| Formula | Symmetry | System | Theory | Remark | Result |
|---|---|---|---|---|---|
| W<sub>2</sub>Ti<sub>3</sub>Hf<sub>2</sub>N<sub>7</sub> | R3m, rhombohedral | - | LDA | - | density of states within about 0.4 eV of the Fermi level 0.449 states/eV per atom |
| Sc<sub>5</sub>PdAl<sub>4</sub> | P4/mmm, tetragonal | fixed Sc<sub>5</sub>PdGa<sub>4</sub> cell | GGA-PBEsol | - | elastic constant C44 81.82 GPa; Poisson's ratio (Hill average) 0.304 |
| SbSe | Imm2, orthorhombic | -4.5% equibiaxial strain in (010), other strain components zero | TM | - | density of states within about 0.2 eV of the Fermi level 0.121 states/eV per atom |
| MgTaCo<sub>2</sub> | Fm-3m, cubic | - | LAK | - | volume 14.2 Å³ per atom |
| LiO<sub>2</sub>Br | P4<sub>2</sub>/ncm, tetragonal | +2.4% equibiaxial strain in (001), other strain components zero | LDA | doubtful: it relaxed to a cell whose proportions differ from the given one's by over 8% | energy relative to the unstrained cell 4.647 meV/atom; mean in-plane stress, positive in tension 2.366 GPa |
| C<sub>7</sub>H<sub>5</sub>BrTe<sub>2</sub> | P2<sub>1</sub>, monoclinic | - | r²SCAN | doubtful: it includes the strain energy of another functional's geometry | energy of formation 0.21 eV per atom |
| LiSr<sub>2</sub>AgP<sub>2</sub> | P-6m2, hexagonal | - | LC-ωPBE | - | calculated smallest direct gap 6.087 eV |
| Sr<sub>2</sub>TiNbO<sub>6</sub> | C2/m, monoclinic | - | HSE | doubtful: it includes the strain energy of another functional's geometry | energy of formation -3.09 eV per atom |